{"compound": "single Pt atom adsorbed on the Ir(111) surface at a biaxial tensile strain of 1.5%", "method": "r²SCAN+rVV10", "remark": "the program warned about an electronic state", "relative energy of the hcp site with respect to the fcc site [eV]": 0.043}